Computed values

Calculations on TlCu4Se3 (P4/mmm) with GGA-PBE yield a DOS near EF (about ±0.2 eV) of 0.333 states/eV per atom.

Calculations on Au₂In (#194) with PBE+SOC yield a DOS near EF (about ±0.2 eV) of 0.294 states/eV per atom.

Calculations on CuAlO2 (P3m1) with LDA+U (remark: doubtful) yield a DOS near EF (about ±0.2 eV) of 0.105 states/eV per atom.

Calculations on silicon carbide (#194) with GGA-PBE yield a DOS near EF (about ±0.2 eV) of 0.113 states/eV per atom and a relative energy vs. the R3m polymorph of 820.0 meV per atom.

With GGA-PBE, we obtain for ordered Ti₀.₅Zr₀.₅N (#187) (+1% (101̄0) biaxial strain) a DOS near EF (about ±0.2 eV) of 0.302 states/eV per atom, a mean Fermi velocity ⟨vF⟩ of 4.942 10⁵ m/s, an E_strained − E_unstrained of 3.907 meV per atom and a mean in-plane stress σ∥ (positive = tensile) of 5.345 GPa.

Calculations on TiCr₃Al₂C₂ (#156) ([112̄0] axis strained uniaxially by +2.4%) with GGA-PBEsol yield a DOS near EF (about ±0.2 eV) of 0.606 states/eV per atom, an E_strained − E_unstrained of 6.174 meV per atom and a σ_uniaxial (tensile > 0) of 7.107 GPa.

With GGA-PBEsol, we obtain for HfW₂VN₂ (#99) (P = 4 GPa) a DOS near EF (about ±0.2 eV) of 0.407 states/eV per atom.

With GGA-PBEsol, we obtain for La₂TiMnO₆ (#123) a DOS near EF (about ±0.2 eV) of 0.301 states/eV per atom, a spin polarization around the Fermi energy of -22.07 % and a maximum spin magnetic moment on a single atom of 3.360 μ_B.

Calculations on CrMnAs₂ (#58) with LDA yield a DOS near EF (about ±0.2 eV) of 0.741 states/eV per atom, a spin polarization around the Fermi energy of -2.96 % and a maximum spin magnetic moment on a single atom of 2.245 μ_B.

Calculations on CrMn₂GaN (#123) (-3% (001) biaxial strain) with r²SCAN yield a DOS near EF (about ±0.2 eV) of 0.580 states/eV per atom, a spin polarization around the Fermi energy of -25.36 % and a maximum spin magnetic moment on a single atom of 2.544 μ_B.

With TPSS, we obtain for ordered InTe₀.₅Se₀.₅ (#123) (P = 3 GPa) (remark: doubtful: the k-mesh, or the interpolation on it, may be too coarse) a DOS near EF (about ±0.2 eV) of 0.505 states/eV per atom and a mean Fermi velocity ⟨vF⟩ of 6.697 10⁵ m/s.

With GGA-PBEsol, we obtain for CsCl-type BeCo a DOS near EF (about ±0.2 eV) of 0.921 states/eV per atom, a mean Fermi velocity ⟨vF⟩ of 3.554 10⁵ m/s, a spin polarization around the Fermi energy of -52.79 % and a maximum spin magnetic moment on a single atom of 0.413 μ_B.